Computed values

1. orthorhombic antipolar ZrO₂ (space group No. 61, Pbca) containing titanium on 6.25% of its cation sites, in-plane lattice fixed to the polar phase's (111) plane at -2% biaxial strain, most stable orientation of this phase, one Zr₃₀Ti₂O₆₄ special quasirandom structure: r²SCAN+rVV10 mean Bader charge of Ti 2.36 e, mean Bader charge of Zr 2.69 e, mean Bader charge of O -1.33 e
2. anatase-phase TiO₂ with 1 Ti replaced by Zn and 2 O replaced by F in a cell of 8 formula units, most stable ordering identified (P4̄2m), optimized at zero stress, undistorted anatase axes labeled so that a ≤ b: PBEsol on r²SCAN+rVV10 geometries (remark: not checked against measurements) mean Born effective charge of O along a -2.88 e, mean Born effective charge of O along b -2.88 e, mean Born effective charge of O along c -2.87 e, mean Born effective charge of F along a -2.08 e, mean Born effective charge of F along b -2.08 e, mean Born effective charge of F along c -1.11 e